Cr3Mo4 (space group P6/mmm) | LDA | density of states within about 0.4 eV of the Fermi energy 1.015 states/eV per atom
Nb2Si4TiW (space group Pmm2), Mo-on-W substitution, on 1 of 4 sublattice sites | HSE06 | density of states within about 0.4 eV of the Fermi energy 0.363 states/eV per atom
TiTaRu4Al2 (space group P4/mmm) | PBEsol | density of states within about 0.4 eV of the Fermi energy 0.622 states/eV per atom
BiLa3Sb3Y (space group Amm2) | r2SCAN | density of states within about 0.4 eV of the Fermi energy 0.124 states/eV per atom | ΔE_mix vs. Cmmm La3YSb4 and Cmmm La3YBi4 0.004 meV/atom
Ca3YAu4 (space group Im-3m), neutral Au-on-Ca antisite, 32-atom cell | BEEF-vdW | density of states within about 0.4 eV of the Fermi energy 0.635 states/eV per atom
RuTa2W2 (space group I4/mmm), Mn-on-Ru substitution, on 1 of 5 sublattice sites | PBEsol | density of states within about 0.4 eV of the Fermi energy 0.644 states/eV per atom
pyrite-type iron ditelluride | LDA | density of states within about 0.4 eV of the Fermi energy 0.942 states/eV per atom
Cu2Pt7 (space group P-31m), Mn-on-Cu substitution, on 1 of 6 sublattice sites | PBEsol | density of states within about 0.4 eV of the Fermi energy 1.037 states/eV per atom | spin polarisation of the electronic states near the Fermi level 6.10 % | net spin magnetization integrated over the cell 4.274 μ_B | largest single-site spin moment (m_max) 3.723 μ_B
GaPd2Sc (space group Fm-3m), Pb-on-Ga substitution, x_Pb = 6.25% | OFR2 | density of states within about 0.4 eV of the Fermi energy 0.504 states/eV per atom
C3Hf7 (space group R-3m), neutral vacant Hf site (site 2 of 4), periodic cell with 30 atoms | r²SCAN+SOC | density of states within about 0.4 eV of the Fermi energy 0.620 states/eV per atom
Sc5CNCl7 (space group Cm), middle pair | MS-B86bl | density of states within about 0.4 eV of the Fermi energy 0.186 states/eV per atom
HfMn4V (space group F-43m), Ta-on-Hf substitution, on 1 of 4 sublattice sites | r2SCAN (remark: doubtful) | density of states within about 0.4 eV of the Fermi energy 0.800 states/eV per atom | spin polarisation of the electronic states near the Fermi level 25.61 % | net spin magnetization integrated over the cell 22.12 μ_B | largest single-site spin moment (m_max) 2.395 μ_B
Al6PdSr2Zn (space group R-3) | PBEsol | density of states within about 0.4 eV of the Fermi energy 0.293 states/eV per atom
INpO (space group P4/nmm) | rVV10 (remark: doubtful) | density of states within about 0.4 eV of the Fermi energy 1.454 states/eV per atom | spin polarisation of the electronic states near the Fermi level 99.98 %
Mo2P7Ta3W2 (space group P3m1), neutral vacant P site (site 1 of 7), periodic cell with 42 atoms | r²SCAN+SOC | density of states within about 0.4 eV of the Fermi energy 0.405 states/eV per atom
Mo2SeTe3, neutral vacant Te site (site 1 of 3) in a sheet, periodic cell with 36 atoms | HSE06 | density of states within about 0.4 eV of the Fermi energy 0.237 states/eV per atom